Simulation summary

| Formula | Symmetry | Functional | Result |
|---|---|---|---|
| TlIn3Br8 | C2/m | r2SCAN+rVV10 | effective electron mass along a* 0.70 m_0; effective electron mass in the b direction 0.80 m_0; electron effective mass along [001] 2.3 m_0 |
| Cs2Rb3AtO6 | C2/m | DFT-r2SCAN | electron effective mass m_e* at 3° from the (001) normal 0.70 m_0; effective electron mass in the b direction 0.83 m_0; conduction-band effective mass at 3° from the a axis 0.85 m_0 |
| Mg2PtO4 | Imma | DFT-r2SCAN | effective electron mass in the b direction 0.62 m_0; m_e* along a 0.84 m_0; electron effective mass along [001] 1.0 m_0 |
| BaP4O11 | P21/c | DFT-r2SCAN | effective electron mass in the b direction 0.56 m_0; electron effective mass m_e* at 7° from the (001) normal 0.60 m_0; conduction-band effective mass at 7° from the a axis 0.68 m_0 |
| Si2SeS3 | Cm | r2SCAN+rVV10 | electron effective mass m_e* at 9° from the (001) normal 0.63 m_0; conduction-band effective mass at 9° from the a axis 0.82 m_0; effective electron mass in the b direction 2.0 m_0 |
| Cs4Pm3TbSe8 | R-3m | r2SCAN+rVV10 | effective mass of conduction electrons within the a–b plane 0.46 m_0; electron effective mass along [001] 0.61 m_0 |
| C8H8N2Se | P21/c | r2SCAN+rVV10 | m_e* at 16° from the (100) plane normal 3.0 m_0; electron m* at 16° relative to the c axis 12 m_0; effective electron mass in the b direction 17 m_0 |
| KSrCrBr6 | P-31c | r2SCAN+U+rVV10 | effective mass of conduction electrons within the a–b plane 21 m_0; electron effective mass along [001] 18 m_0 |
| sulfur | C2221 | r2SCAN+rVV10 | electron effective mass along [001] 0.37 m_0; effective electron mass in the b direction 0.84 m_0; m_e* along a 5.9 m_0 |
| C6H6N2O4 | Pc | r2SCAN+rVV10 | conduction-band effective mass at 2° from the a axis 8.7 m_0; electron effective mass m_e* at 2° from the (001) normal 15 m_0; effective electron mass in the b direction 23 m_0 |
| K3VO3Se | R3c | DFT-r2SCAN | effective mass of conduction electrons within the a–b plane 12 m_0; electron effective mass along [001] 12 m_0 |
| LiTlMgF6 | P42nm | DFT-r2SCAN | effective mass of conduction electrons within the a–b plane 0.76 m_0; electron effective mass along [001] 0.77 m_0 |
| LiSiH6I | P1 | r2SCAN+rVV10 | m_e* at 11° from [101] 0.36 m_0; electron effective mass at 16° from the normal to the ac plane 0.67 m_0; m_e* at 15° from [1−1−1] 1.1 m_0 |
| Y4N2Te2Se | C2/m | DFT-r2SCAN | effective electron mass in the b direction 0.24 m_0; m_e* at 4° from [10−1] 1.4 m_0; electron effective mass m_e* at 26° from the (001) normal 4.9 m_0 |
| Li3Y2ScSe6 | C2/m | DFT-r2SCAN | effective electron mass in the b direction 0.47 m_0; m_e* at 6° from the (100) plane normal 0.53 m_0; electron m* at 6° relative to the c axis 0.70 m_0 |
| CsYCdCl6 | P312 | r2SCAN+rVV10 | effective mass of conduction electrons within the a–b plane 0.74 m_0; electron effective mass along [001] 1.6 m_0 |